DFT results

compound; space group; case; method; remark; result
GdCu5; P6/mmm; -; r2SCAN; -; "density of states at the Fermi level 0.596 states/eV per atom; spin polarisation near the Fermi level 12.36 %"
CuTa2P3F3; No. 8; -; LDA; -; density of states at the Fermi level 0.341 states/eV per atom
CaCoO2; P4/mmm; -; LDA; -; "density of states at the Fermi level 0.811 states/eV per atom; mean Fermi velocity 2.786 10⁵ m/s; spin polarisation near the Fermi level -74.04 %; largest spin moment on one atom 1.644 μB"
Gd2Au2GaP; No. 187; -; r2SCAN; -; "density of states at the Fermi level 0.520 states/eV per atom; spin polarisation near the Fermi level 54.56 %; largest spin moment on one atom 7.124 μB"
Ti6BSi2; P-62m; -; AM05; -; density of states at the Fermi level 0.606 states/eV per atom
CoNiSi4; No. 166; -; optB88-vdW; -; density of states at the Fermi level 0.199 states/eV per atom
CuNi2I6; -; sheet; r2SCAN; doubtful; "density of states at the Fermi level 0.361 states/eV per atom; spin polarisation near the Fermi level -26.38 %"
Pd2Cu2InGa; No. 187; on the lattice of Ni2Cu2InGa; LDA; -; density of states at the Fermi level 0.318 states/eV per atom
RuRh; No. 221; -; LDA; -; "density of states at the Fermi level 2.500 states/eV per atom; mean Fermi velocity 2.529 10⁵ m/s; largest spin moment on one atom 0.000 μB"
EuPtAlZn2; No. 44; -; PBEsol; -; "density of states at the Fermi level 0.721 states/eV per atom; spin polarisation near the Fermi level 33.08 %; largest spin moment on one atom 6.647 μB"
NiPdSi2; P21; -; r²SCAN+rVV10; -; density of states at the Fermi level 0.245 states/eV per atom
NbV3C4; Pm-3m; -; PBE; -; "density of states at the Fermi level 0.567 states/eV per atom; shear modulus (Hill average) 210.0 GPa; Young's modulus (Hill average) 510.3 GPa; elastic constant C11 641.3 GPa; elastic constant C12 126.9 GPa; elastic constant C44 183.3 GPa"
PtCo3GeSi3; No. 6; +2.4% biaxial strain in the (001) plane; vdW-DF-cx; -; density of states at the Fermi level 0.412 states/eV per atom
TiSi2; No. 225; -; PW91; -; "density of states at the Fermi level 1.368 states/eV per atom; mean Fermi velocity 3.128 10⁵ m/s"
TaNbN2; No. 187; at 3 GPa; WC; -; "density of states at the Fermi level 0.184 states/eV per atom; mean Fermi velocity 4.710 10⁵ m/s"
SbBPAs; No. 160; -; PBE; -; "density of states at the Fermi level 0.190 states/eV per atom; mean Fermi velocity 6.217 10⁵ m/s"